Calculations on $\mathrm{B_{O}}$ in cubic lanthanum(III) oxide (Ia$\bar{3}$, cubic) with DD-RSH-CAM yield a shortest B–O bond length, q = +5 of 1.37 Å, an off-center displacement of B (charge state +5) of 3.01 Å, a shortest B–O bond length, q = +4 of 1.37 Å, an off-center displacement of B (charge state +4) of 3.13 Å, a shortest B–O bond length, q = +2 of 1.38 Å and an off-center displacement of B (charge state +2) of 2.51 Å.